First-principles data

Task: estimate the r2SCAN+rVV10 on rescaled rev-vdW-DF2 geometries result for Si-doped Rh(100) (one substitutional Si in the topmost layer) (remark: the same calculation in rev-vdW-DF2 missed its lab check on pure metals).
Answer: substitution energy E_sub (Si on the Rh site, elemental solid reference states) -1.91 eV and E_seg (vs. equivalent site 3.7 Å deep, negative when this site is preferred) -0.72 eV

Task: estimate the BEEF-vdW on rescaled rev-vdW-DF2 geometries result for N in place of one Si atom in the top plane of the Mo/Si-terminated tetragonal MoSi2(110) surface (N relaxes off the site) (remark: the same calculation in rev-vdW-DF2 missed its lab check on pure metals).
Answer: E_form(N_Si) with respect to NH3(g) − 3/2 H2(g) and solid Si 1.57 eV and E_seg (vs. equivalent site 4.5 Å deep, negative when this site is preferred) -2.57 eV